Calculated properties

Compound & Space group & Method & Electric field gradient (EFG) V$_{zz}$ at palladium nuclei [×10²¹ V/m²] & η$_{Q}$(Pd) & Magnitude of the Pd quadrupole coupling constant [MHz] & max. NQR freq. (Pd) [MHz] \\
\hline
Sr2PdSb3 & Pmm2 & r2SCAN+rVV10 & -8.51 & 0.65 & 136 & 38.1 \\